Calculated properties

[HSE06 on r2SCAN geometries] gallium zinc oxide (amorphous, 5 Ga per 1 Zn), 12 Zn atoms, undefected host, quenched structure no. 5 (remark: such values missed their lab check; a learned potential made the glass): all-site mean magnitude of C_Q (eQV_zz/h) for ⁶⁷Zn = 18.4 MHz, mean absolute ⁶⁷Zn quadrupolar coupling constant C_Q over the 10 sites coordinated by 4 O atoms = 18.7 MHz
[DFT-r2SCAN] amorphous In-Ga-Zn oxide (In:Ga:Zn = 3:1:1), 14 Zn atoms, defect-free, quenched sample 8 (remark: such values missed their lab check; a learned potential made the glass): all-site mean magnitude of C_Q (eQV_zz/h) for ⁶⁷Zn = 22.3 MHz, mean absolute ⁶⁷Zn quadrupolar coupling constant C_Q over the 9 sites coordinated by 4 O atoms = 22.7 MHz, mean absolute ⁶⁷Zn quadrupolar coupling constant C_Q over the 3 sites coordinated by 5 O atoms = 14.0 MHz
[HSE06 on r2SCAN geometries] In-Ga-Zn oxide (amorphous, 2:1:2 metal atomic ratio), 28 Zn atoms, undefected host, quenched structure no. 6 (remark: such values missed their lab check; a learned potential made the glass): all-site mean magnitude of C_Q (eQV_zz/h) for ⁶⁷Zn = 19.5 MHz, mean absolute ⁶⁷Zn quadrupolar coupling constant C_Q over the 23 sites coordinated by 4 O atoms = 18.8 MHz, mean absolute ⁶⁷Zn quadrupolar coupling constant C_Q over the 5 sites coordinated by 5 O atoms = 23.1 MHz
[DFT-r2SCAN] gallium zinc oxide (amorphous, 1 Ga per 5 Zn), undefected (remark: such values missed their lab check; a learned potential made the glass): highest average absolute ⁶⁷Zn quadrupole coupling constant C_Q of 7 quenched models = 23.2 MHz, 1σ scatter of the mean quadrupole coupling constant magnitude C_Q of ⁶⁷Zn over 7 quenched samples = 0.7 MHz, average magnitude of the ⁷¹Ga quadrupole coupling constant C_Q, mean of 7 quenched samples = 15.3 MHz, gallium-71 mean absolute C_Q (min of 7 quenched samples) = 13.6 MHz, average magnitude of the ⁷¹Ga quadrupole coupling constant C_Q, maximum of 7 quenched samples = 17.9 MHz, 1σ scatter of the mean quadrupole coupling constant magnitude C_Q of ⁷¹Ga over 7 quenched samples = 1.7 MHz